## Ba1 Hf1 O6 Sc2 (space group R32)
MACE-MPA-0 (machine-learned potential) results
remark: without LO-TO splitting
highest phonon wavenumber at q = 0 (without LO–TO splitting): 709 cm^-1